a free-standing (010) film of 6 cation layers cut from polar orthorhombic (Pca21) HfO2 (polar axis c, 2×1 cell, bare, doped with 2 Y for Hf and 1 O vacancy per 53 Å² cell, dopants in the second cation layer at the face with the higher vacuum level before doping) was studied in PBEsol on r2SCAN+rVV10 geometries (remark: the same calculation in r2SCAN+rVV10 missed its lab check; includes the doped film's leaving its phase with the dopants in the middle), where its segregation energy ΔE_seg (zero for Y at the film centre, negative = more stable) equals 0.251 eV per Y.